an unsupported (100) nanosheet comprising 10 cationic layers of t-ZrO2 (P42/nmc) (indexed on a 3.6 × 3.6 × 5.2 Å cell, bare) was studied in r2SCAN+rVV10 (remark: not checked against measurements; it may have no barrier to the lower form; only metastable; the k-mesh can miss a band edge), where its average ionization potential of the two surfaces equals 6.17 eV, its mean electron affinity of the two faces equals 2.60 eV and its theoretical band gap (counting any surface states) equals 3.57 eV. Within r2SCAN+rVV10, a free-standing (112) film of 8 cation layers cut from tetragonal (P42/nmc) HfO2 (indexed on a 3.6 × 3.6 × 5.2 Å cell, with 1 × (O replaced by NH) on each face per 36 Å² cell) (remark: not checked against measurements; it may have no barrier to the lower form; only metastable) is found to have a mean interplanar spacing of cation planes 1 and 2 over both film surfaces, indexed from each surface inwards of 1.545 Å, a mean interplanar spacing of cation planes 2 and 3 over both film surfaces, indexed from each surface inwards of 1.948 Å, a mean interplanar spacing of cation planes 3 and 4 over both film surfaces, indexed from each surface inwards of 1.767 Å and a mean interplanar spacing of cation planes 4 and 5 over both film surfaces, indexed from each surface inwards of 1.843 Å. A defect pair of C substituting for Si and a H interstitial (C_Si–H_i) in alpha-quartz silicon(IV) oxide (in its lowest form at each charge) was studied in HSE06 hybrid DFT (remark: not checked against measurements), where its formation energy change ΔE_form at the VBM for defect charge +1 and a -1.5% hydrostatic change in cell volume equals -55 meV, its formation energy change ΔE_form at the VBM for defect charge +1 and a +1.5% hydrostatic change in cell volume equals 62 meV, its ΔE_form (-2% biaxial strain, (001) plane, q = +1, EF at VBM) equals -149 meV, its ΔE_form (+2% biaxial strain, (001) plane, q = +1, EF at VBM) equals 179 meV, its formation enthalpy change of the defect in charge state +1 with uniaxial loading along [100] to -1% strain, preferred orientation, Fermi energy at the valence-band edge equals -85 meV and its formation enthalpy change of the defect in charge state +1 with uniaxial loading along [100] to +1% strain, preferred orientation, Fermi energy at the valence-band edge equals 10 meV. An N atom (bonded to 2 Si and 3 Ti of the surface) of reacted NF3 (split into N (on Si and Ti), F (on Si) and 2 × F (on Ti)) on bare, unpassivated (001) surface of the C54 polymorph of TiSi2 (coverage 0.64 per nm²) was studied in RPBE ΔSCF on r2SCAN+rVV10 geometries (remark: its lab check passed, but had no case like this; the thin slab distorts; the surface is metastable, as it has a lower form; other products may be lower), where its N 1s XPS peak position on a Fermi-referenced binding-energy scale calibrated with one measured line equals 397.46 eV. rutile TiO2 with 2 Ga for Ti and 2 Ta for Ti in 8 formula units (lowest arrangement found, stress-free, space group Imm2, the ideal rutile cell's axes a ≤ b) was studied in DFT-LDA (remark: the same calculation in r2SCAN+rVV10 missed its lab check; functionals disagree on whether it's polar; the cell is polar, so this may be a frozen ferroelectric's response; undoped rutile TiO2 comes out much too soft), where its soft TO mode frequency for E ∥ a equals 55 cm⁻¹, its soft phonon frequency for polarization along b equals 55 cm⁻¹, its soft phonon frequency for polarization along c equals 117 cm⁻¹, its relative contribution of the soft mode to the lattice dielectric constant along a equals 0.52, its ratio of the soft-mode dielectric strength to the ionic permittivity along b equals 0.52 and its fractional soft-mode contribution to ε_ion along c equals 0.26. Within LAK on r2SCAN geometries, an O vacancy (charge +1; the missing O was bonded to 3 Ga; nearest metals Ga at 1.7 Å, Ga at 1.9 Å, Ga at 2.4 Å, Ga at 3.3 Å and Ga at 3.6 Å) in amorphous form of Ga2O3 (remark: not checked against measurements; a learned potential made the glass; this form is never the stable one in HSE06) is found to have a standard deviation σ of the entire In, Ga and H hyperfine pattern in ESR of 58.6 mT, a root-mean-square width of the entire electron spin resonance spectrum arising from indium, gallium and hydrogen hyperfine interactions (neglecting the nucleus that broadens it most) of 38.7 mT and a normalized participation ratio of the spin density (~180-atom cell) of 0.049. Within HSE06 hybrid DFT, an O atom (bonded to 4 Al at 1.75 to 2.05 Å; 4.6 Å into the amorphous Al2O3 from the interface) in a stack of amorphous Al2O3 layer on a bixbyite-structured In2O3(001) substrate (remark: one small model of the interface) is found to have an IAO partial charge on O in the ground state of -0.86 e. The etch step (*Si)(*SiH)2SiH + HBr(g) → (*Si)(*SiH)SiHBr + *SiH2 (HBr breaking the Si-Si chain bond) on Si(110) with a monolayer of H (one on each outermost Si atom) (1.25 nm² cell) was studied in r2SCAN+rVV10, where its ΔE_ZPE, adsorbed reactant to TS equals -0.02 eV, its ΔZPE (separated reactants → TS) equals 0.00 eV, its ΔE_ZPE of adsorption into the pre-reaction state equals 0.02 eV and its ZPE(product) − ZPE(separated reactants) equals 0.08 eV. Within r2SCAN on r2SCAN+rVV10 geometries, a Br atom (bonded to Zr, and to Cu of the surface; one of 2 alike) of intact adsorbed ZrBr4 on clean Cu(111) (coverage 1.14 per nm²) is found to have a Bader charge on Br in the ground state of -0.56 e, a Bader charge on core-ionised Br, counting the hole's positive charge of 0.00 e and an adsorbate's uptake of Bader electrons in response to core ionisation (overstates the charge transfer) of 0.66. the second transition state for Y–O bond breaking in Y2O3 wet etching by aqueous HF with H3O⁺ (cluster model YCl2(H2O)-OY(OH)2(H2O)) (3 further explicit waters, etchant at 1 mol/L, its parts already together, a path on which the metal first binds the new group; at this point: Y-O breaks) was studied in ωB97M-V/SMD//B3LYP-D4, where its Y(central)–O(leaving) Wiberg index equals 0.07, its IAO atomic charge at the Y centre equals 1.33 e and its IAO partial charge of the leaving oxygen atom equals -0.84 e. SiHBr3 adsorbed on Mo/Si-terminated tetragonal MoSi2(110) was studied in RPBE//rev-vdW-DF2 (remark: the same calculation in rev-vdW-DF2 missed its lab check), where its adsorption energy ΔE_ads (exothermic negative) equals -0.92 eV and its reaction energy to form it from the gases HBr, SiH4 and H2 equals -2.98 eV. CCCCC* dissociation into CCCC* and C* on the Si-terminated IrSi(011) surface (lattice parameters b < a < c) was studied in optB88-vdW//rev-vdW-DF2 (remark: not checked against measurements), where its reaction energy at infinite separation of the adsorbed species equals 0.91 eV.